Calculated properties

At the rVV10 level, antimony phosphide (P1̄) shows an electronic density of states near the Fermi level (within about 0.4 eV) of 0.226 states/eV per atom.